Calculated properties

Calculations on the Ni-Al compound NiAl (space group Pm-3m, no. 221) (in shear on (110) along [1-10], other stresses relaxed) with RPBE (remark: the same calculation in r2SCAN missed its lab check; in r2SCAN an instability sets in before the peak) yield an ideal shear strength τ_max (first peak of true stress vs. strain) of 17.5 GPa.
With HSE06 ΔSCF on r2SCAN geometries, we obtain for an O atom (neighbours In at 2.15 Å (which has 6 O), In at 2.16 Å (5 O), In at 2.22 Å (6 O), Zn at 2.39 Å (5 O)) in amorphous oxide of In and Zn in the atomic ratio 2:1 (defect-free, quenched sample 5) (remark: not checked against measurements; a learned potential made the glass) an E_B(O 1s) − ⟨E_B(O 1s, defect-free film)⟩ of -0.43 eV.
Calculations on aqueous Si–O hydrolysis (cluster: SiF3-OSi(OH)F2, model for: SiO2, reagent: H2O, assisting species: H3PO4) (3 further explicit waters, etchant at 1 mol/L, associative path) with r2SCAN-D4/SMD//B3LYP-D4 (remark: this method missed its lab check; in ωB97M-V/SMD it lies below a neighboring minimum, so is no barrier from that side) yield a ΔG(TS3, H transfer) vs. separated reactants at 25 °C of 20.5 kJ/mol.
Calculations on the aqueous cleavage of the Si-O bond of SiF3-OAl(OH)3⁻ (a cluster model of a silicate of Al) by HF with H3O⁺ (3 further explicit waters, etchant at 1 mol/L, its parts already together, associative path) with PBE0-D3(BJ)/SMD//B3LYP-D4 (remark: this method missed its lab check; includes the metal's uptake of water; the metal may hold too few waters; forms with a further bridge, which can be much lower, were left out) yield a complexation free energy at 25 °C (reactant complex minus separated reactants) of -32.2 kJ/mol, a relative Gibbs energy of TS1 (Si-F formation, 25 °C, separated reactants taken as zero) of -11.1 kJ/mol, a free energy of intermediate 1 (adduct) at 25 °C with respect to the separated reactants of -35.2 kJ/mol, a Gibbs energy ΔG of transition state 2 (transfer of hydrogen) relative to the infinitely separated reactants at 25 °C of -27.0 kJ/mol, a Gibbs free energy of the second intermediate (adduct) relative to the separated reactants at 25 °C of -32.1 kJ/mol and a ΔG(TS3, Si–O formation) vs. separated reactants at 25 °C of -6.9 kJ/mol.
Calculations on an O atom (bonded to 1 In and 2 Ga; 3.15 Å from the defect) at an O vacancy holding one H (charge -1; as H on metal; the missing O was bonded to 2 In, 1 Ga and 1 Zn; nearest metals Ga at 1.9 Å, Zn at 2.1 Å, In at 2.2 Å, In at 2.4 Å and In at 3.6 Å) in a-InGaZnO (In:Ga:Zn = 3:2:1) with HSE06 on r2SCAN geometries (remark: such values missed their lab check; a learned potential made the glass; it may ionize in a larger cell; metals trap two of the electrons, and in HSE06 such forms are almost never as stable as charge +1; the sign means little, as η is near 1) yield a ¹⁷O NMR quadrupolar coupling parameter C_Q of 4.46 MHz.
With r2SCAN ΔSCF on r2SCAN+rVV10 geometries, we obtain for a surface Zr atom (bonded to 6 O, and to F of the adsorbate; 1.2 Å below the adsorbate-free surface's top heavy atom) beside reacted CF2 (split into CHFO (with OH from the slab, on Zr) and F (on Zr)) on hydroxylated monoclinic ZrO2(-111) surface (4.5 bridging OH/nm²) (coverage 0.75 per nm²) (remark: its lab check passed, but had no case like this; its calibration, in a metal, may not carry over; other products may be lower; less sure for a transition metal in a compound) a Zr 3d5/2 core ionization energy (relative to the vacuum level of the surface with no adsorbate, calibrated using one experimental peak) of 186.38 eV.
With RPBE//r2SCAN+rVV10, we obtain for the reaction F* + BF2* → BF3 (ligand's removal by a reducing agent's fragment; following BF3 → BF2* + F*; the grafted B is bonded to three Ta of the surface) on clean Ta(110) (1.23 nm² cell) (remark: not checked against measurements) a ΔE_rxn (separated products) of 0.61 eV, a reaction energy ΔE before by-product desorption, products adsorbed of 0.52 eV and a desorption energy E_des (gaseous product) of 0.09 eV.
Calculations on Cr on Si's site in TaSi2 (space group P6222) with PBEsol on r2SCAN geometries yield a Cr site moment, m(Cr) of 2.14 Bohr magnetons.
Calculations on Y diffusion in bulk fcc Ir with RPBE (remark: the same calculation in r2SCAN missed its lab check) yield an energy barrier for migration of the pair formed by Y on an Ir site and an Ir vacancy of 2.33 eV.
With rev-vdW-DF2, we obtain for the atomic O adsorbate on the TiSi (210) facet terminated by both Si and Ti (axes b < c < a, 1.0 O atoms/nm², most stable site) a maximum displacement of the host atoms of 0.19 Å and an energy cost of distorting the host lattice of 0.23 eV.
With r2SCAN-D4//ωB97X-D3(BJ), we obtain for the ligand-exchange pathway from WO(CH3)F3 + Al(CH3)3 to WO(CH3)2F2 + Al(CH3)2F in the gas phase (remark: not checked against measurements) an enthalpy change of the reaction at 298 K of -49.0 kJ/mol.
With r2SCAN+rVV10, we obtain for an O atom (bonded to H and C) of intact adsorbed HCOOH on bare Pt(111) (coverage 0.94 per nm²) an oxygen–hydrogen bond length of 1.01 Å, an oxygen–carbon bond length of 1.30 Å and a height above the topmost non-hydrogen atom of the adsorbate-free surface of 3.0 Å.
Calculations on an extra Ti atom in amorphous HfAl2O5 (charge +1, mean over cells' lowest sites) with r2SCAN meta-GGA (remark: a learned potential made the glass; charge or spin leaves the guest in some cells) yield a Bader partial charge of titanium of 1.71 e and a total magnetic moment of 2 Bohr magnetons.
Calculations on a free-standing (111) slab of polar orthorhombic (Pca21) HfO2 with 5 cation layers (polar axis c, with 3 HCl taken up on each face per 45 Å² cell) with r2SCAN+rVV10 (remark: not checked against measurements) yield an average bond length of 2-fold coordinated Cl at the positive polar surface of 2.71 Å and an average Bader charge on Cl atoms bonded to 2 cations at the positively polarized surface of -0.70 e.
Calculations on the formation of CpNiH and Si(CH2CHCH2)(CH3)3 from CpNi(allyl) and SiH(CH3)3 by gas-phase ligand exchange with PBE0-D3(BJ)//ωB97X-D3(BJ) (remark: not checked against measurements) yield a 298 K activation enthalpy for the triplet channel measured from the separated-reactant asymptote of 106.6 kJ/mol.
With rev-vdW-DF2//r2SCAN+rVV10, we obtain for SiH2(NEt2)2 adsorbed on bare GaN(10-10) (coverage 0.55 per nm², intact) (remark: not checked against measurements; partly dissociated, with a bond stretched by over 18%) an E_ad (negative values indicate attraction to the surface) of -3.37 eV.
With HSE06 hybrid DFT, we obtain for the point defect Cr_Al in wurtzite AlN (charge 0, spin 3/2, about Cs symmetry, nucleus: Al with 4 N at 1.88 to 1.89 Å, 3.05 Å from the atom with the most spin) (remark: the isotropic part lacks core polarization) a smallest-magnitude principal value of the ²⁷Al hyperfine tensor of 4.26 MHz, an intermediate-magnitude principal value of the ²⁷Al hyperfine tensor of 4.33 MHz and an aluminum-27 A-tensor principal value with the largest magnitude of 6.71 MHz.
With r2SCAN ΔSCF on HSE06 geometries, we obtain for an O atom (bonded to 2 Al at 1.83 to 1.85 Å and 2 In at 2.26 to 2.34 Å; 4.0 Å from the defect's centre; at the interface) at an O vacancy with 2 N in place of 2 O beside it (charge +4; 0.9 Å into the amorphous Al2O3 from the interface) in a stack of a-Al2O3/bixbyite In2O3(001) (remark: atoms' shifts narrowly missed their lab check; one small model of the interface; includes a wider rearrangement of the stack; atoms move off their sites) a core-level O 1s binding-energy shift (relative to the mean line inside the bixbyite In2O3 without the defect) of 1.47 eV.
With r2SCAN meta-GGA, we obtain for the Ni_i-N_Si associate in Si-I (net spin 0 μB at charge +1 and 1 μB at charge 0, in a metastable form at charge 0) (remark: such energies were too low in their lab check) a vertical luminescence energy for conduction-band electron capture, initial defect charge +1 of 0.43 eV and a vertical optical transition energy for hole ionization at q = +1 of 0.34 eV.
Calculations on a surface Ta atom (bonded to H and 5 N; 0.7 Å below the adsorbate-free surface's top heavy atom; one of 2 alike) beside intact adsorbed SiH2(NEt2)2 on clean, distorted cubic TaN(100) surface (coverage 0.65 per nm²) with RPBE ΔSCF on r2SCAN+rVV10 geometries (remark: its lab check passed, but had no case like this; the thin slab distorts; the surface is metastable, as it has a lower form; the slab is probably too thin, so it may be 0.4 eV off) yield a Ta 4f7/2 chemical shift referenced to the substrate's own Ta 4f7/2 line of -0.32 eV.
With dielectric-dependent range-separated hybrid r2SCAN, we obtain for monolayer puckered GeS (free-standing) containing Si_Ge (remark: a charge is only barely stable) a q at E_F = E_VBM + E_g/2 of 0.00 e, an upper limit of the stable charge-state range of 1 e and a minimum stable charge state of -2 e.
Calculations on a Zn atom (bonded to 4 O; 2.83 Å from the defect) at interstitial H (charge -1; as a hydroxyl; nearest metals Ga at 2.4 Å, Ga at 2.6 Å, Zn at 2.6 Å, Zn at 2.8 Å and Zn at 3.0 Å) in amorphous Ga-Zn oxide (Ga:Zn = 1:2) with HSE06 on r2SCAN geometries (remark: such values missed their lab check; a learned potential made the glass; metals trap two of the electrons, and in HSE06 such forms are almost never as stable as charge +1) yield a QCC C_Q for Zn-67 of -17.4 MHz.
With B2GP-PLYP-D3(BJ)//ωB97X-D3(BJ), we obtain for the gas-phase dissociative ionization e⁻ + GeMe3(NMe2) → GeMe3 + NMe2⁺ (rearranged) + 2 e⁻ (remark: not checked against measurements) a thermodynamic threshold energy at 0 K of 9.02 eV.
With LAK on r2SCAN geometries, we obtain for a Zn atom (bonded to 4 O; 3.20 Å from the defect) at an O vacancy holding one H (charge -1; as H on metal; the missing O was bonded to 2 In and 1 Ga; nearest metals In at 2.0 Å, In at 2.1 Å, Ga at 2.1 Å, Zn at 2.7 Å and Zn at 3.2 Å) in amorphous In-Ga-Zn oxide (In:Ga:Zn = 2:1:1) (remark: such values missed their lab check; a learned potential made the glass; it may ionize in a larger cell; metals trap two of the electrons, and in HSE06 such forms are almost never as stable as charge +1) a QCC C_Q for Zn-67 of 35.1 MHz.
Calculations on the point defect Zr_Al in α-Al2O3 (space group R-3c, no. 167) (neutral, 1 unpaired electron, averaged over directions) with HSE06 (partly with r2SCAN force constants) + T-matrix and Boltzmann transport (remark: the same calculation in r2SCAN missed its lab check; leaves out scattering by the defect's spin or reorientation) yield a lattice thermal conductivity at 300 K for a defect concentration of 1 × 10¹⁷ cm⁻³ of 37.3 W m⁻¹ K⁻¹, a κ_lat(300 K) at a defect concentration of 1×10¹⁸ cm⁻³ of 37.1 W m⁻¹ K⁻¹, a k_L (300 K, defect conc. 1e19 cm⁻³) of 35.1 W m⁻¹ K⁻¹, a k_ph (300 K, defect conc. 1e20 cm⁻³) of 26.3 W m⁻¹ K⁻¹ and a lattice thermal conductivity (LTC) with 1 × 10^21 defects/cm^3 at T = 300 K of 12.4 W m⁻¹ K⁻¹.
With LAK on r2SCAN geometries, we obtain for an O atom (bonded to 3 In; 3.08 Å from the defect) at two interstitial H from a split H2 (charge 0; as one H on metal and a hydroxyl; the metals nearest to either H are In at 1.7 Å, In at 2.7 Å, In at 2.8 Å, In at 2.9 Å and In at 3.2 Å) in amorphous-phase In2O3 (remark: such values missed their lab check; a learned potential made the glass; includes a lasting rearrangement of the glass) a ¹⁷O NMR quadrupolar coupling parameter C_Q of 5.40 MHz.
With GGA-PBEsol, we obtain for the band of the O-H stretch of hydrogen-bonded OH bonded to Si (the highest in wavenumber of 3 such; one mode per cell) at the reacting site after the step O-SiMe3* + Sn(NMe2)4 → O-Sn(NMe2)3* + SiMe3(NMe2) (earlier: SiMe3(NMe2) binds at O-H and loses NMe2 as HNMe2) on α-cristobalite SiO2(101) with a single-silanol density of 4.9 nm⁻² (1.6 nm² cell) (remark: not checked against measurements; the product may have lower forms) a per-cell infrared absorption intensity for light polarized normal to the surface of 17 km/mol.
Calculations on the P_Si-B_Si associate in sinoite (Si2N2O) (charge -1, spin 1/2, about C1 symmetry, nucleus: N with 3 Si at 1.71 to 1.75 Å, 3.03 Å from the atom with the most spin) with r2SCAN on HSE06 geometries (remark: this charge is never the stable one; in a test radical the isotropic part was over 25% off the all-electron value) yield a ¹⁴N Fermi contact hyperfine constant of 19.0 MHz and an axial part b of the ¹⁴N hyperfine interaction (A∥ = a_iso + 2b) of 1.57 MHz.
Calculations on a Zn atom (bonded to 4 O; 3.73 Å from the defect) at an O vacancy with one H 3.9 Å away (charge -1; as H on metal; the missing O was bonded to 2 Ga and 1 Zn; the metals nearest to the vacant site are Zn at 1.2 Å, Ga at 1.8 Å, Ga at 2.2 Å, Zn at 3.1 Å and Zn at 3.6 Å) in amorphous In-Ga-Zn oxide (In:Ga:Zn = 1:3:2) with LAK on r2SCAN geometries (remark: such values missed their lab check; a learned potential made the glass; metals trap two of the electrons, and in HSE06 such forms are almost never as stable as charge +1; includes a lasting rearrangement of the glass; the sign means little, as η is near 1) yield a QCC C_Q for Zn-67 of -22.7 MHz.
Calculations on the elementary step H2O* + O* → 2OH* on RuAl(110) with mixed Al/Ru termination with harmonic transition-state theory on optB88-vdW//rev-vdW-DF2 (remark: the same calculation in rev-vdW-DF2 missed its lab check on barriers) yield a 200 °C forward rate constant per site at unit coverages, log10(k/s⁻¹) of 9.7, a 300 °C forward rate constant per site at unit coverages, log10(k/s⁻¹) of 10.0, a 400 °C forward rate constant per site at unit coverages, log10(k/s⁻¹) of 10.2 and a log10 of the site-normalized backward rate constant in s⁻¹ at unit coverages, 300 °C of 7.4.
Calculations on the point defect Ar_i in Bi3 Sb1 Te6 (space group R-3m, no. 166) (an ordered alloy) with DD-RSH-CAM yield a nearest-neighbor Ar-Te distance (charge state 0) of 3.16 Å.
Calculations on the gas-phase NbF5 + GeH3 abstraction product complex before separation into NbF4 and GeH3F (doublet) with ωB97X-D3(BJ) yield a d(Nb–F) for the bond broken by the reaction of 2.26 Å, a Mayer bond order of the Nb–F bond broken in the reaction of 0.21, a Ge-F internuclear distance for the bond formed in going from reactants to products of 1.81 Å and a Mayer bond order (MBO) of the Ge–F bond created during the reaction of 0.68.